First-principles data

A (0001)-oriented surface of hcp nickel [P6_3/mmc, #194] (18.4 Å film) was studied in GGA-PBE, where its density of states within about 0.2 eV of the Fermi level equals 2.081 states/eV per atom, its spin polarisation near the Fermi level equals -83.43 % and its largest spin moment on one atom equals 0.652 μB.
Within MACE-MPA-0 (machine-learned potential), In2ScN3 [Cmc21] is found to have a formation energy of -0.53 eV/atom.
Within r²SCAN, a (0001) film of SiO2 (about 7 Å thick, with Se for the outermost O) is found to have a calculated smallest direct gap of 2.788 eV.
Within GGA-PBE, a (10-10)-oriented surface of ScAgGe [P-62m, #189] (15.7 Å film) is found to have a density of states within about 0.2 eV of the Fermi level of 0.396 states/eV per atom.
A substitutional boron impurity at the zinc site (next to 1 S and 3 Te) in Zn4SSeTe2 [P3m1, #156] (1 in 16) was studied in GGA-PBE, where its lattice constant a equals 4.154 Å, its lattice constant c equals 13.43 Å, its mean distance from the doped site to its 4 nearest neighbours equals 2.262 Å and its change in volume per atom equals -1.650 %.
Within GGA-PBE, a (11-20)-oriented surface of wurtzite indium nitride (9.0 Å film) is found to have a surface energy of 1.27 J/m2.
Within PET-OMAD-S (machine-learned potential), YNbV5Sn6 [Cmm2, #35] is found to have a formation energy of -0.30 eV/atom.
A neutral Te vacancy (site 3 of 5) in a sheet of Bi2Sb2SeTe5 (20-atom cell, from the pure elements) was studied in MACE-MPA-0 (machine-learned potential), where its formation energy equals 1.48 eV.